DFT-PBE gives Pd_Cu in face-centered cubic Cu (1 in 27) (remark: doubtful) a mean density of states in a window of roughly ±0.4 eV centred on E_F of 0.279 states/eV per atom.